Simulation summary

Within r2SCAN+rVV10, Sc2ZrN3 (space group Immm) is found to have a minimum plasma frequency over polarization directions of 5.51 eV, a second-highest principal plasma energy divided by the highest of 1, a fraction of incident solar radiation absorbed by a flat surface of 40 %, a visible light transmission (VLT) at 10 nm film thickness of 94 %, a −Re(ε)/Im(ε) at a wavelength of 633 nm of 1.32 and a R(633 nm) of 53 %.

Within r²SCAN, Sc$_5$AsSe$_5$ (space group C2/m) is found to have a minimum plasma frequency over polarization directions of 2.96 eV, a second-highest principal plasma energy divided by the highest of 0.96, a fraction of incident solar radiation absorbed by a flat surface of 65 %, a visible light transmission (VLT) at 10 nm film thickness of 67 %, a −Re(ε)/Im(ε) at a wavelength of 633 nm of 0.00 and a R(633 nm) of 20 %.

Within r²SCAN, Li$_2$AuSn (space group F$\bar{4}$3m) is found to have a minimum plasma frequency over polarization directions of 6.81 eV, a second-highest principal plasma energy divided by the highest of 1, a fraction of incident solar radiation absorbed by a flat surface of 31 %, a visible light transmission (VLT) at 10 nm film thickness of 83 %, a −Re(ε)/Im(ε) at a wavelength of 633 nm of 2.78 and a R(633 nm) of 78 %.

Within r²SCAN, BaAlGeF (space group P4/nmm) is found to have a minimum plasma frequency over polarization directions of 0.08 eV, a second-highest principal plasma energy divided by the highest of 1, a fraction of incident solar radiation absorbed by a flat surface of 68 %, a visible light transmission (VLT) at 10 nm film thickness of 54 %, a −Re(ε)/Im(ε) at a wavelength of 633 nm of 0.00 and a R(633 nm) of 31 %.

Within r2SCAN+rVV10, GaTa$_4$Te$_4$Se$_4$ (space group F$\bar{4}$3m) is found to have a minimum plasma frequency over polarization directions of 0.62 eV, a second-highest principal plasma energy divided by the highest of 1, a fraction of incident solar radiation absorbed by a flat surface of 66 %, a visible light transmission (VLT) at 200 nm film thickness of 1 %, a −Re(ε)/Im(ε) at a wavelength of 555 nm of 0.00 and a R(555 nm) of 33 %.

Sr3CrS5 (space group P63/mcm) was studied in r²SCAN, where its minimum plasma frequency over polarization directions equals 0.05 eV, its second-highest principal plasma energy divided by the highest equals 0.01, its fraction of incident solar radiation absorbed by a flat surface equals 70 %, its visible light transmission (VLT) at 10 nm film thickness equals 77 %, its −Re(ε)/Im(ε) at a wavelength of 633 nm equals 0.00 and its R(633 nm) equals 17 %.

Ca$_3$N (space group P$\bar{3}$m1) (wavelength: 1064, thickness: 10) was studied in GGA-PBEsol, where its minimum plasma frequency over polarization directions equals 0.67 eV, its second-highest principal plasma energy divided by the highest equals 1, its R(1064 nm) equals 66 %, its −Re(ε)/Im(ε) at a wavelength of 1064 nm equals 0.40, its CIELAB L* equals 63 and its CIE a* equals 7.

Within GGA-PBEsol, HfTi4Bi4 (space group I4/m) (wavelength: 555, thickness: 200) is found to have a minimum plasma frequency over polarization directions of 2.13 eV, a second-highest principal plasma energy divided by the highest of 0.81, a R(555 nm) of 48 %, a −Re(ε)/Im(ε) at a wavelength of 555 nm of 0.00, a CIELAB L* of 75 and a CIE a* of 0.00.

Within r²SCAN, YB$_{12}$ (space group Fm$\bar{3}$m) is found to have a minimum plasma frequency over polarization directions of 5.36 eV, a second-highest principal plasma energy divided by the highest of 1, a fraction of incident solar radiation absorbed by a flat surface of 52 %, a visible light transmission (VLT) at 10 nm film thickness of 46 %, a −Re(ε)/Im(ε) at a wavelength of 633 nm of 0.00 and a R(633 nm) of 29 %.

ScNb$_2$O$_6$ (space group P2$_1$/c) was studied in r²SCAN, where its minimum plasma frequency over polarization directions equals 1.25 eV, its second-highest principal plasma energy divided by the highest equals 0.79, its fraction of incident solar radiation absorbed by a flat surface equals 76 %, its visible light transmission (VLT) at 10 nm film thickness equals 95 %, its −Re(ε)/Im(ε) at a wavelength of 633 nm equals 0.00 and its R(633 nm) equals 5 %.

Ru$_3$Ge$_7$ (space group Im$\bar{3}$m) (wavelength: 555, thickness: 200) was studied in GGA-PBEsol, where its minimum plasma frequency over polarization directions equals 3.00 eV, its second-highest principal plasma energy divided by the highest equals 1, its R(555 nm) equals 43 %, its −Re(ε)/Im(ε) at a wavelength of 555 nm equals 0.00, its CIELAB L* equals 71.4 and its CIE a* equals 0.00.

Within r²SCAN, Sc2AsTe (space group R-3m) is found to have a minimum plasma frequency over polarization directions of 2.59 eV, a second-highest principal plasma energy divided by the highest of 1, a fraction of incident solar radiation absorbed by a flat surface of 61 %, a visible light transmission (VLT) at 10 nm film thickness of 46 %, a −Re(ε)/Im(ε) at a wavelength of 800 nm of 0.00 and a R(800 nm) of 34 %.